Within r2SCAN+U, FeNpO4 (P2_1/c, no. 14) is found to have a distance to the next valence band of its spin of 0.66 eV.

Ta2Mn3Co (R-3m) was studied in r2SCAN, where its states at the Fermi level per eV per atom of its element (Ta 5d) equals 0.46, its states at the Fermi level per eV per atom of its element (Mn 3d) equals 0.37 and its states at the Fermi level per eV per atom of its element (Co 3d) equals 0.29.

SrAu3Sn (I4mm) was studied in r2SCAN, where its nearest neighbours (Au–Sn) equals 2.64 Å and its nearest neighbours (Sr–Au) equals 3.45 Å.

CaHf4N6 (Cmcm, no. 63) was studied in r2SCAN, where its hole mass (along a) equals 0.59 m_e, its hole mass (along b) equals 3.1 m_e and its hole mass (along c) equals 12 m_e.

CaAu7 (Fm-3m, no. 225) was studied in r2SCAN, where its volume equals 18.4 Å³ per atom.

Within r2SCAN+rVV10, C14H6CaCuN2O8 (P2_1/c, no. 14) is found to have a quadrupole coupling size (Cu) of 24.5 MHz, a highest NQR line (Cu) of 13.6 MHz, a field gradient Vzz (N) of -5.67 ×10²¹ V/m², a field gradient's asymmetry (N) of 0.09, a quadrupole coupling size (N) of 2.80 MHz and a highest NQR line (N) of 2.17 MHz.

Within r2SCAN, AgScTe2O8 (Cmmm) is found to have an electrons per atom (filled shells, Te 5p) of 1.3, a band centre from the Fermi level (filled shells, Te 5p) of -7.43 eV, an electrons per atom (filled shells, O 2p) of 4.9 and a band centre from the Fermi level (filled shells, O 2p) of -4.45 eV.

Within r2SCAN, BaIrZn2 (Cmcm, no. 63) is found to have a volume of 23.0 Å³ per atom.

SrZn2O3 (Immm, no. 71) was studied in r2SCAN, where its mean Bader basin volume (Sr) equals 15.9 Å³, its mean Bader basin volume (Zn) equals 9.6 Å³ and its mean Bader basin volume (O) equals 12.9 Å³.

Sc6Ir5Ge (Immm, no. 71) was studied in r2SCAN, where its absorption of a small sphere in water (400 to 700 nm) equals 22 μm²/μm³ and its absorption of a small sphere in water (700 to 1350 nm) equals 4.0 μm²/μm³.

Within r2SCAN, TaBe (Cmcm, no. 63) is found to have a mean Bader charge (Ta) of 0.44 e and a mean Bader charge (Be) of 0.23 e.

Fr2CrI4 (I4/mmm, no. 139) was studied in r2SCAN+U+rVV10, where its spin polarisation of current equals 100 %.

Within r2SCAN+rVV10, Ag2HgSnSe3S (Cm, no. 8) is found to have a bulk modulus of 41 GPa.

Within r2SCAN, CrIr (Cmmm) is found to have a plasma frequency of 3.57 eV, a rms Fermi velocity of 3.40 ×10⁵ m/s, a resistivity times mean free path of 15.5 ×10⁻¹⁶ Ω m², a lowest plasma frequency of 2.58 eV, a highest plasma frequency of 4.26 eV and a resistivity times mean free path along best axis of 10.9 ×10⁻¹⁶ Ω m².

Rb2UF8 (Imm2) was studied in r2SCAN shifted to the HSE06 gap, where its onset of direct absorption at 1 per μm equals 4.68 eV, its calculated onset above band gap equals 0.04 eV, its onset of direct absorption at 10 per μm equals 4.75 eV, its direct absorption at 589 nm equals 0.00 per μm and its efficiency of an ideal solar cell 0.5 μm thick by direct absorption equals 0.0 %.

SrHgBe2F8 (C2/m, no. 12) was studied in r2SCAN, where its quadrupole coupling size (Be) equals 0.166 MHz and its highest NQR line (Be) equals 0.092 MHz.

MgZn2F6 (P42/mnm) was studied in r2SCAN shifted to the HSE06 gap, where its onset of direct absorption at 1 per μm equals 7.94 eV, its calculated onset above band gap equals 0.97 eV, its onset of direct absorption at 10 per μm equals 8.72 eV, its direct absorption at 589 nm equals 0.00 per μm and its efficiency of an ideal solar cell 0.5 μm thick by direct absorption equals 0.0 %.

Within r2SCAN+U, Ba3TiTa2O9 (P-1, no. 2) is found to have a volume of 13.8 Å³ per atom.

AlVO4 (aluminum orthovanadate) (P2/c, no. 13) was studied in r2SCAN+SOC, where its valence spin splitting equals 0.00 meV, its valence spin splitting coefficient α equals 0.00 eV Å, its conduction spin splitting equals 0.00 meV and its conduction spin splitting coefficient α equals 0.00 eV Å.

Within r2SCAN+rVV10, Y6PdSb2 (P-62m, no. 189) is found to have a magnetisation of 0.21 T and a spin polarisation at Fermi level of 22 %.

NbAsO4 (Pnna, no. 52) was studied in r2SCAN shifted to the HSE06 gap, where its refractive index at 589 nm (along a) equals 2.40, its refractive index at 589 nm (along b) equals 2.20 and its refractive index at 589 nm (along c) equals 2.29.

Within r2SCAN+U, GaCrTeO6 (P4_2nm, no. 102) is found to have a shear modulus of 117 GPa, a Young's modulus of 297 GPa, a Poisson ratio of 0.27, a density of 6.12 g/cm³, a hydrostatic bulk modulus of 216 GPa and a universal anisotropy index of 1.2.

Within r2SCAN, HfPTe (Immm, no. 71) is found to have an interband ε2 (0.5 eV) of 25, an interband ε2 (0.75 eV) of 16, an interband ε2 (1 eV) of 16, an interband ε2 (1.25 eV) of 13, an interband ε2 (1.5 eV) of 11 and an interband ε2 (2 eV) of 9.8.

CaLaZn4 (Imm2) was studied in r2SCAN (remark: metallic, and in good metals electrons carry most of the heat), where its bulk over shear modulus equals 2.37, its longitudinal sound speed equals 3.72 km/s, its transverse sound speed equals 1.93 km/s, its mean sound speed equals 2.16 km/s, its Debye temperature equals 232 K and its minimum lattice thermal conductivity equals 0.55 W/(m K).

CrF6 (chromium hexafluoride) (R-3, no. 148) was studied in r2SCAN+rVV10, where its energy above hull equals 0.0 meV/atom, its cohesive energy equals 3.47 eV/atom and its density equals 3.27 g/cm³.

Within r2SCAN+rVV10 shifted to the HSE06 gap, RbPaSe2Cl (P2_1/m, no. 11) is found to have a refractive index at long wavelengths of 2.02, an electronic permittivity of 4.09, a refractive index at 589 nm of 2.12, a birefringence at long wavelengths of 0.219, a birefringence at 589 nm of 0.271 and an onset of direct absorption at 1 per μm of 2.42 eV.

CaTa4Se8 (R-3m) was studied in r2SCAN, where its field gradient Vzz (Ca) equals -1.21 ×10²¹ V/m², its field gradient's asymmetry (Ca) equals 0.00, its quadrupole coupling size (Ca) equals 1.19 MHz and its highest NQR line (Ca) equals 0.255 MHz.

CsSc(CO3)2 (C2/c, no. 15) was studied in r2SCAN, where its mean Bader basin volume (Cs) equals 33.8 Å³, its mean Bader basin volume (Sc) equals 8.6 Å³, its mean Bader basin volume (C) equals 3.1 Å³ and its mean Bader basin volume (O) equals 15.7 Å³.

Within r2SCAN, Au3InSn (Pmmn, no. 59) is found to have an interband ε2 (3 eV) of 8.6 and an interband ε2 (5 eV) of 4.6.

PdAgAu (C2, no. 5) was studied in r2SCAN (remark: metallic, and in good metals electrons carry most of the heat), where its bulk over shear modulus equals 3.58, its longitudinal sound speed equals 3.81 km/s, its transverse sound speed equals 1.72 km/s, its mean sound speed equals 1.94 km/s, its Debye temperature equals 227 K and its minimum lattice thermal conductivity equals 0.62 W/(m K).

C12H6Br2Cu2FeN8 (C2/c, no. 15) was studied in r2SCAN+rVV10 shifted to the HSE06 gap, where its refractive index at long wavelengths equals 2.02, its electronic permittivity equals 4.08, its refractive index at 589 nm equals 2.19, its birefringence at long wavelengths equals 0.280, its birefringence at 589 nm equals 0.419 and its onset of direct absorption at 1 per μm equals 2.49 eV.

Within HSE06, Ra2MnThO6 (Fm-3m) is found to have a sizes of the largest moments within atomic spheres (Mn) of 2.74 μB.